tetragonal H4Na3Rh in I4/mmm, gap: HSE06, wavelength: 589, thickness: 500
functional: r²SCAN with independent particles and HSE06's gap, where absorption reaches 1 per μm
optical absorption edge taken at α = 1 μm⁻¹: 1.52 eV

tetragonal PdRb2S6 in P42/m, gap: HSE06, wavelength: 589, thickness: 500
functional: r²SCAN+rVV10 with independent particles and HSE06's gap, where absorption reaches 1 per μm
remark: by direct transitions alone, 0.49 eV above the indirect gap
optical absorption edge taken at α = 1 μm⁻¹: 2.46 eV

monoclinic I5Te8Y7 in Cm, gap: HSE06, wavelength: 589, thickness: 500
functional: r²SCAN+D4 with independent particles and HSE06's gap, where absorption reaches 1 per μm
remark: by direct transitions alone, 0.58 eV above the indirect gap
optical absorption edge taken at α = 1 μm⁻¹: 2.36 eV

MgIn2Se4 in C2/m, gap: G0W0, wavelength: 589, thickness: 500
functional: r²SCAN+rVV10 with independent particles and G0W0's gap, where absorption reaches 1 per μm
remark: by direct transitions alone, 0.22 eV above the indirect gap
optical absorption edge taken at α = 1 μm⁻¹: 2.60 eV

In3AlAs2P2 in Pmc21, gap: HSE06, wavelength: 589, thickness: 500
functional: r²SCAN+rVV10 with independent particles and HSE06's gap, where absorption reaches 1 per μm
optical absorption edge taken at α = 1 μm⁻¹: 1.64 eV

hexagonal BaNaP in P-62m, gap: HSE06, wavelength: 589, thickness: 500
functional: r²SCAN+rVV10 with independent particles and HSE06's gap, where absorption reaches 1 per μm
optical absorption edge taken at α = 1 μm⁻¹: 1.67 eV

orthorhombic BaN8OSi6 in Pnnm, gap: G0W0, wavelength: 589, thickness: 500
functional: r²SCAN with independent particles and G0W0's gap, where absorption reaches 1 per μm
remark: by direct transitions alone, 0.63 eV above the indirect gap
optical absorption edge taken at α = 1 μm⁻¹: 6.30 eV

BaAlH5 in Pna21, gap: G0W0, wavelength: 589, thickness: 500
functional: r²SCAN with independent particles and G0W0's gap, where absorption reaches 1 per μm
remark: by direct transitions alone, 0.19 eV above the indirect gap
optical absorption edge taken at α = 1 μm⁻¹: 4.91 eV

hexagonal F6LuTl in P-6, gap: HSE06, wavelength: 589, thickness: 500
functional: r²SCAN+rVV10 with independent particles and HSE06's gap, where absorption reaches 1 per μm
optical absorption edge taken at α = 1 μm⁻¹: 5.60 eV

monoclinic dysprosium oxide, gap: HSE06, wavelength: 589, thickness: 500
functional: PBE with independent particles and HSE06's gap, where absorption reaches 1 per μm
remark: by direct transitions alone, 0.24 eV above the indirect gap
optical absorption edge taken at α = 1 μm⁻¹: 5.89 eV

tetragonal CsFeO2 in I-42d, gap: own, wavelength: 589, thickness: 500
functional: r²SCAN+U with independent particles and r²SCAN+U's gap, where absorption reaches 1 per μm
remark: by direct transitions alone, 0.04 eV above the indirect gap
optical absorption edge taken at α = 1 μm⁻¹: 3.73 eV

monoclinic CuLa2RbS6 in C2/m, gap: HSE06, wavelength: 589, thickness: 500
functional: r²SCAN+rVV10 with independent particles and HSE06's gap, where absorption reaches 1 per μm
remark: by direct transitions alone, 0.18 eV above the indirect gap
optical absorption edge taken at α = 1 μm⁻¹: 1.73 eV

triclinic As3Ca4Na in P1, gap: HSE06, wavelength: 589, thickness: 500
functional: r²SCAN with independent particles and HSE06's gap, where absorption reaches 1 per μm
optical absorption edge taken at α = 1 μm⁻¹: 1.43 eV

rhombohedral BaIPSr in R-3m, gap: G0W0, wavelength: 450, thickness: 500
functional: r²SCAN with independent particles and G0W0's gap, where absorption reaches 1 per μm
optical absorption edge taken at α = 1 μm⁻¹: 2.50 eV

Cs2ScAlS4 in C2/c, gap: HSE06, wavelength: 589, thickness: 500
functional: r²SCAN with independent particles and HSE06's gap, where absorption reaches 1 per μm
optical absorption edge taken at α = 1 μm⁻¹: 4.24 eV

CsCuSe in P63/mmc, gap: HSE06, wavelength: 589, thickness: 500
functional: r²SCAN with independent particles and HSE06's gap, where absorption reaches 1 per μm
optical absorption edge taken at α = 1 μm⁻¹: 1.49 eV